{"compound": "NiIrMo", "space_group": "P2₁/m, no. 11", "system": "(001) in-plane biaxial strain of -1.5%, no out-of-plane cell relaxation", "method": "r2SCAN", "remark": "doubtful", "E_strain [meV atom⁻¹]": 12.54}
{"compound": "GdOCl", "space_group": "P4/nmm", "system": "-3% uniaxial strain along [001]", "method": "SevenNet-0 (machine-learned potential)", "E_strain [meV atom⁻¹]": 1.561, "longitudinal stress in uniaxial tension (+) or compression (−) [GPa]": -0.968}
{"compound": "CoPu₂", "space_group": "P6̄2m, no. 189", "system": "+2.4% equibiaxial strain in (0001)", "method": "CHGNet 0.3.0 (machine-learned potential)", "E_strain [meV atom⁻¹]": 4.650, "mean in-plane stress σ_∥ (positive = tensile) [GPa]": 1.315}
{"compound": "In5Al3P4Sb4", "space_group": "R3m", "system": "-0.8% biaxial strain in the (0001) plane", "method": "PBEsol", "E_strain [meV atom⁻¹]": 1.306, "mean in-plane stress σ_∥ (positive = tensile) [GPa]": -0.951}